Simulation summary

According to DFT-r2SCAN, LaMnTeO6 [C2/c] has a calculated least direct gap of 1.21 eV.

According to r²SCAN+U+rVV10, MnTiBr5 [C2/m] has a formation energy of -1.32 eV per atom.